Crystal	Space group	Case	Theory	Remark	Energy of formation [eV/atom]	expt.
NbPtS2Se2	Pm	-	HSE06+D3(BJ)	doubtful: it includes the strain energy of another functional's geometry	-0.64	-
trigonal PbCdZnSe3	P3m1, No. 156	-	HSE06	-	-0.62	-
tetragonal SrPdTe	I4_1md, No. 109	-	r2SCAN	-	-1.27	-
rhombohedral ordered Sn0.25Ge0.75S	R-3m, No. 166	-	r2SCAN	-	-0.20	-
hexagonal MgLu2B6	P6/mmm, No. 191	33% unlike-species pairs, P6/mmm ordering	r²SCAN+SOC	doubtful: it includes the strain energy of another functional's geometry	-0.56	-
orthorhombic BaSrMg5Ag5	Pmmm, No. 47	-	PET-OMat-S (machine-learned potential)	-	-0.24	-
monoclinic CaPb2O5	C2/c, No. 15	-	SevenNet-l3i5 (machine-learned potential)	-	-1.33	-
trigonal Cr3NbV2N6	P3m1, No. 156	-	PBEsol	doubtful	-0.86	-
Ta4B3P	R-3m	-	PBEsol	-	-0.67	-
Zr3Se5Te	R3	-	vdW-DF-cx	doubtful: it includes the strain energy of another functional's geometry	-1.34	-
triclinic C16H10HgN4O2	P-1, No. 2	-	r²SCAN+D3(BJ)	-	-0.10	-
tetragonal BaSr2Sc2O6	I4/mmm, No. 139	-	MACE-MPA-0+D3(BJ) (machine-learned potential)	-	-3.29	-
trigonal CaMnZnF6	P312, No. 149	-	HSE06	-	-3.15	-
Hf2Ti4AgSb	Pm	-	PBEsol	-	-0.20	-
orthorhombic Co3Si	Cmcm, No. 63	-	PBEsol	-	-0.37	-
orthorhombic ordered Ba0.25Ca0.75S	Cmmm, No. 65	ordered variant in Imma	r2SCAN	-	-2.39	-
NaSrSbCl6	P312	-	LDA	doubtful: it includes the strain energy of another functional's geometry	-1.76	-
tetragonal RuPdSi	P4/nmm, No. 129	-	SevenNet-0 (machine-learned potential)	doubtful: it relaxed to a cell whose proportions differ from the given one's by over 8%	-0.49	-
trigonal LaTiTaO6	P-31c, No. 163	-	HSE06	-	-3.37	-
gittinsite (CaZrSi2O7)	-	-	PBEsol	-	-3.18	-
trigonal MgS (magnesium sulfide)	P3m1, No. 156	-	vdW-DF3-opt2	-	-1.58	MgS (Fm-3m): formation enthalpy = -346 kJ/mol (298.15 K)
rhombohedral LaCsSeTe	R3m, No. 160	-	TPSS	-	-1.70	-
Ba4Hf3S10	I4/mmm	-	HSE06	doubtful: it includes the strain energy of another functional's geometry	-2.06	-
orthorhombic Au2GeO3	Imm2, No. 44	-	r2SCAN	-	-0.57	-
AuGaTe2	I-42d	-	TPSS	doubtful: it includes the strain energy of another functional's geometry	-0.15	-
monoclinic ZrMoSe4	Cm, No. 8	-	PET-OMat-S (machine-learned potential)	doubtful: it includes the strain energy of another functional's geometry	-0.84	-
tetragonal YTaGa	P4/nmm, No. 129	-	PBEsol	-	-0.38	-
tetragonal Ni9GaGe2	I4/mmm, No. 139	67% unlike-species pairs, I4/mmm ordering	N12	doubtful: it includes the strain energy of another functional's geometry	-0.43	-
monoclinic Rh2Ni	C2/m, No. 12	-	PBEsol	-	0.05	-
monoclinic TlAsH4	C2, No. 5	-	WC	doubtful: it includes the strain energy of another functional's geometry	0.29	-
rhombohedral TiTa2GeC4	R3m, No. 160	-	PBEsol	-	-0.22	-
orthorhombic ZnAsP	I2_12_12_1, No. 24	-	PBEsol	-	-0.09	-